Simulation summary

Compound & Symmetry & System & Functional & Remark & Formation energy [eV] \\
\hline
orthorhombic GaZn₃Hf₂ & Pmm2 & neutral missing Zn atom (next to 1 Ga and 2 Zn), 36-site supercell, all Δμ = 0 relative to the elemental phases & DFT (r2SCAN) & - & 1.90 \\
monoclinic SnNiZr₁₀Sb₄ & C2 & neutral Sn-on-Zr antisite (6-fold site), 32-site supercell, all Δμ = 0 relative to the elemental phases & r²SCAN+rVV10 & - & 1.62 \\
hexagonal AlCuMg₁₄ & P-6m2 & neutral Al-on-Mg antisite (next to 1 Al, 1 Cu and 10 Mg), 48-site supercell, all Δμ = 0 relative to the elemental phases & DFT (LDA) & doubtful: it includes the strain energy of another functional's geometry & 0.25 \\
trigonal Pt₅SSe₉ & P3m1 & neutral missing Se atom (site 7 of 9), 45-site supercell, all Δμ = 0 relative to the elemental phases & HSE06+D3(BJ) & doubtful: it includes the strain energy of another functional's geometry & 2.53 \\
tetragonal Cr₅CuSe₈ & I-4m2 & neutral missing Se atom (next to 3 Cr and 1 Cu), 28-site supercell, all Δμ = 0 relative to the elemental phases & MACE-MPA-0 (machine-learned potential) & - & 2.25 \\
orthorhombic Mo₅Sc & Cmmm & neutral missing Sc atom, supercell size: 36 atoms, chemical potential limit: Sc-rich & DFT (r2SCAN) & - & 3.58 \\
rhombohedral Nb₂CSb & R-3m & neutral missing Nb atom, 28-site supercell, all Δμ = 0 relative to the elemental phases & r²SCAN+SOC & - & 1.97 \\
orthorhombic AuMg₂ & Pnma & neutral Au-on-Mg antisite (site 1 of 2), supercell size: 24 atoms, chemical potential limit: Au-rich & DFT (PBEsol) & - & -0.93 \\
MgSc2Zn & P4/mmm & neutral Sc-on-Mg antisite, 32-atom cell, from the pure elements & hybrid DFT (HSE06) & doubtful: it includes the strain energy of another functional's geometry & 0.65 \\
Ca2Pd3AuGa4 & P-4m2 & neutral Pd vacancy (4-fold site), 30-atom cell, from the pure elements & hybrid DFT (HSE06) & doubtful: it includes the strain energy of another functional's geometry & 1.53 \\
monoclinic Pt₂S₂SeTe & Cm & neutral Cu in an interstitial position, 36-site supercell, all Δμ = 0 relative to the elemental phases & hybrid DFT (HSE06) & doubtful: it includes the strain energy of another functional's geometry & 1.37 \\
orthorhombic VTi₂ZrSi₈ & Amm2 & neutral missing Si atom (next to 8 Si, 2 Ti, 1 V and 1 Zr), 36-site supercell, all Δμ = 0 relative to the elemental phases & DFT (r2SCAN) & - & 0.76 \\